{"formula": "rhombohedral Sr4PbO6", "sg": "R-3c", "xc": "r²SCAN", "formation energy [eV/atom]": -2.49}
{"formula": "(COS)(PF5)7", "sg": "P3m1", "xc": "r2SCAN+rVV10", "formation energy [eV/atom]": -2.67}
{"formula": "tetragonal BaIr4Al4", "sg": "P4/nmm", "xc": "r2SCAN+rVV10", "formation energy [eV/atom]": -0.87}
{"formula": "cubic NpAl3", "sg": "Pm-3m", "xc": "r²SCAN", "formation energy [eV/atom]": -0.35}
{"formula": "hexagonal AuInO2", "sg": "P63/mmc", "xc": "r²SCAN", "formation energy [eV/atom]": -1.17}
{"formula": "rhombohedral Ti2PSe2", "sg": "R-3m", "xc": "r²SCAN", "formation energy [eV/atom]": -1.27}
{"formula": "monoclinic Zn12As7Te2", "sg": "Cm", "xc": "r²SCAN", "formation energy [eV/atom]": -0.26}
{"formula": "tetragonal Li2LaInSe4", "sg": "I-42m", "xc": "r²SCAN", "formation energy [eV/atom]": -1.47}
{"formula": "orthorhombic Ni2PtGa3", "sg": "Cmmm", "xc": "r²SCAN", "formation energy [eV/atom]": -0.49}
{"formula": "Gd4Au2O9", "sg": "Pbcn", "xc": "r²SCAN", "formation energy [eV/atom]": -2.61}
{"formula": "hexagonal Sr2CaTi3Si3", "sg": "P63/mcm", "xc": "r²SCAN", "formation energy [eV/atom]": -0.10}
{"formula": "CaLa2Mg3Ag3As6", "sg": "P31m", "xc": "r²SCAN", "formation energy [eV/atom]": -0.95}
{"formula": "Zr3CdC2Te", "sg": "P3m1", "xc": "r²SCAN", "formation energy [eV/atom]": -0.80}
{"formula": "orthorhombic Zr3As", "sg": "Cmcm", "xc": "r²SCAN", "formation energy [eV/atom]": -0.81}
{"formula": "hexagonal KTi5O4", "sg": "P63mc", "xc": "r2SCAN+rVV10", "formation energy [eV/atom]": -2.25}
{"formula": "monoclinic CsAg2PaTe2S2", "sg": "C2/m", "xc": "r2SCANh", "formation energy [eV/atom]": -1.11}